Simulation summary

Mn$_{3}$Pd$_{6}$Pb(001) slab (space group #123); RPBE; H adsorption energy (RPBE): -0.07 eV
NiIr$_{2}$(110) slab (space group #71); RPBE; H adsorption energy (RPBE): -0.37 eV; RPBE adsorption energy of OOH: 3.83 eV; energy of adsorption of H minus that of OOH using the Hammer–Hansen–Nørskov revised PBE (RPBE) functional: -4.20 eV